With r2SCAN, we obtain for Be3CrN4 (space group Pmn21, #31) an energy of formation of -0.85 eV/atom.
Calculations on pyroxmangite (manganese metasilicate) (space group P-1, #2) with r2SCAN+U yield a gain of the lowest order found, collinear or not, over the try's own of 0.0 meV per magnetic atom, a gain of a non-collinear order with the crystal held of 0.0 meV per magnetic atom, a gain of a non-collinear order over the lowest collinear one of 0.0 meV per magnetic atom, a gain of a non-coplanar order over the lowest flat or collinear one of 0.0 meV per magnetic atom, a lead of the lowest order, collinear or not, over parallel spins of 7 meV per magnetic atom and a magnetisation with spins free to turn of 0.00 T.
Calculations on ordered In0.5Al1.5O3 (space group C2/c, #15) with HSE06 yield a computed band gap of 4.93 eV.
Calculations on AlAsF8 (space group C2/m, #12) with r2SCAN yield a net moment of 0.00 μB/atom.
With r2SCAN, we obtain for B8NbRu4Zr3 (space group Pm, #6) an energy of formation of -0.73 eV/atom.
With r2SCAN+U, we obtain for Cu2K3O5 (space group Cmmm, #65) a density of 2.95 g/cm³ and an energy above competing phases of 151 meV/atom.
Calculations on Cu2O5Sn (space group C2/c, #15) with r2SCAN yield a density of 6.54 g/cm³, an energy above competing phases of 101 meV/atom and a cohesive energy of 4.15 eV/atom.
With r2SCAN, we obtain for InN5Zr3 (space group P-1, #2) a net moment of 0.00 μB/atom.
With r2SCAN, we obtain for Be2Cu2O5 (space group C2, #5) (remark: the magnetic order is undecided) a net moment of 0.16 μB/atom.
With r2SCAN+rVV10, we obtain for CdSb4Sn2Zn (space group I-4, #82) an energy of formation of -0.06 eV/atom.
Calculations on the (012) surface of CaNbO3 (space group Pnma) with PBEsol yield a work function of 2.93 eV.
With r2SCAN, we obtain for dichromium carbide (space group P-3m1, #164) a largest atomic moment of 1.29 μB, a magnetisation of 0.00 T, a size of the spin polarisation at Fermi level of 0.00 % and a lead of parallel spins over the best other order of -56 meV per magnetic atom.
Calculations on Ga2Mn9SiTi6 (space group C2221, #20) with r2SCAN yield a bulk modulus of 88 GPa.
With r2SCAN+rVV10, we obtain for ZnAl2SnO6 (space group P21/c) a computed band gap of 3.38 eV.
With r2SCAN+rVV10, we obtain for O6SbScTi (space group P21, #4) a volume of 11.2 Å³/atom.
With r2SCAN+DMFT at 600 K with a fixed double counting, paramagnetic, we obtain for YCo3Al2 (space group P6/mmm) (double counting: fixed, bands: r2scan, kelvin: 600) a paramagnet's gap by DMFT of 0.0 eV, a mass enhancement by DMFT of 1.50, an electronic heat capacity coefficient γ by DMFT, per formula unit of 22.1 mJ/(mol K²), a paramagnet's largest lasting local moment along one axis by DMFT of 0.30 μB and a largest instantaneous local moment along one axis by DMFT of 1.37 μB.
Calculations on Cr4Si3 (space group Cmcm, #63) with r2SCAN yield a largest atomic moment of 2.54 μB, a magnetisation of 0.00 T, a size of the spin polarisation at Fermi level of 0.00 % and a lead of parallel spins over the best other order of -155 meV per magnetic atom.
With r2SCAN, we obtain for Co2RhSi (space group R-3m, #166) (remark: the magnetic order is undecided) a largest atomic moment of 2.09 μB, a magnetisation of 0.00 T, a size of the spin polarisation at Fermi level of 0.00 % and a lead of parallel spins over the best other order of -2 meV per magnetic atom.
Calculations on the (10-3) face of MgN6NiTi4 (space group P21/m, #11) with r2SCAN yield a surface energy of 1.40 J/m2.
With r2SCAN+rVV10, we obtain for Hg5Pd4Te (space group P-4m2, #115) a volume of 20.2 Å³/atom.
Calculations on Cu2HgO4 (space group P42/mmc) with r2SCAN+rVV10 yield a net moment of 0.00 μB/atom.
Calculations on AsFeTi (space group Pnma, #62) with r2SCAN yield a net moment of 0.00 μB/atom.
With HSE06+D3, we obtain for In2Se5Tl4 (space group P4132, #213) a computed least direct gap of 1.35 eV, a computed band gap with spin-orbit coupling of 1.04 eV, a density of 6.58 g/cm³ and an energy above competing phases of 157 meV/atom.
Calculations on the (10-10) surface of Sc6CoSb2 (space group P-62m) (no spin) with PBEsol yield a work function of 3.33 eV.
Calculations on hexaiododisilane (space group R-3, #148) with diffusion Monte Carlo on cohesion (with LDA's fixed nodes, against r2SCAN) yield a correction by diffusion Monte Carlo to the cohesive energy of 0.08 eV per atom.
With HSE06, we obtain for KNiO2 (space group P41212, #92) an energy of formation of -1.22 eV/atom.
Calculations on AuLa3O6 (space group P-1, #2) (non-spin-polarized) with r2SCAN yield an energy of formation of -2.89 eV/atom.
With r2SCAN, we obtain for the (211) face of tetraiodosilane (space group I-42m, #121) a surface energy of 0.03 J/m2.
With r2SCAN, we obtain for C2N7Nb2TaZr6 (space group R-3m, #166) an energy of formation of -1.58 eV/atom.
Calculations on sodium tetraiodoindate (space group P212121, #19) with r2SCAN+rVV10 yield an energy of formation of -0.89 eV/atom.
Calculations on CaLa3Mg5 (space group R-3, #148) with r2SCAN yield an energy of formation of -0.10 eV/atom.
Calculations on CrNaP2S6 (space group Fdd2, #43) with r2SCAN yield a volume of 23.6 Å³/atom.